Q: What does SevenNet-0 (machine-learned potential) give for Y3GaO6 (R3, #146)?
A: The modulus of rigidity (Hill average) is 57.21 GPa, the Hill-averaged Young's modulus is 151.2 GPa, the second-order elastic constant C11 is 253.1 GPa, the second-order elastic constant C12 is 134.6 GPa, the second-order elastic constant C13 is 93.76 GPa and the second-order elastic constant C33 is 165.4 GPa.

Q: What does SevenNet-0 (machine-learned potential) give for In6AsSb5 (P3m1, #156)?
A: The modulus of rigidity (Hill average) is 12.74 GPa, the Hill-averaged Young's modulus is 34.37 GPa, the second-order elastic constant C11 is 55.92 GPa, the second-order elastic constant C12 is 29.67 GPa, the second-order elastic constant C13 is 27.97 GPa and the second-order elastic constant C33 is 59.16 GPa.